Compound	System	Theory	Remark	Shortest Sb-Sb distance in the cluster [Å]	Shortest adsorbate–As(surface) distance [Å]	Q$_{Bader}$ of the cluster [e]	Total Hirshfeld spin moment of the cluster [μ_B]	Cluster–support adhesion energy, E$_{adh}$ (gas-phase cluster fixed in the adsorbed geometry as reference, positive for binding) [eV]
clean GaAs(110) surface with an adsorbed Sb_5 cluster	lowest-energy 2D structure, lying flat	r2SCAN+rVV10	the flat form isn't level	2.81	2.62	0.21	0.6	6.19